We ran DFT (r2SCAN) on Mo₄Pt₃Cu (Cmm2) and found that its electron-phonon coupling parameter is 0.433 and its mean free path l_e of conduction electrons at 300 K is 5.192 nm. When SiSn (P3m1) (+2.4% biaxial (10-10) strain at constant perpendicular cell length) is calculated with DFT-PBEsol (remark: doubtful), the electron-phonon coupling parameter is 0.292 and the mean free path l_e of conduction electrons at 300 K is 9.218 nm. When TiMo₇ (Im-3m) is calculated with DFT (r2SCAN), the electron-phonon coupling parameter is 0.254 and the mean free path l_e of conduction electrons at 300 K is 17.42 nm. We ran DFT (r2SCAN) on Rh₂CuAl₅ (Pm) and found that its electron-phonon coupling parameter is 0.250 and its mean free path l_e of conduction electrons at 300 K is 12.19 nm.